DFT results

r2SCAN meta-GGA predicts that SrPdV$_{2}$O$_{8}$ (space group P-3m1) has an electron mass (in the ab plane) of 9.0 m_e and an electron mass (along c) of 15 m_e.
r2SCAN meta-GGA predicts that Ca$_{3}$SiN$_{3}$H (space group C2/c) has an electron mass (along a) of 0.73 m_e, an electron mass (along b) of 2.5 m_e and an electron mass (along c) of 5.8 m_e.